Formula; System; Functional; Remark; Elastic stiffness constant C44 [GPa]; Elastic stiffness constant C55 [GPa]; Elastic stiffness constant C66 [GPa]
polar orthorhombic (Pca21) ZrO2 with In on 6.25% of the cation sites and compensating vacancies on 1.56% of the O sites; (001) film at 0% biaxial strain, one quasi-random Zr30In2O63 cell, single domain, axis 1 the long one and 3 along the polarization as counted from fluorite; LDA; not checked against measurements; 80; 83; 115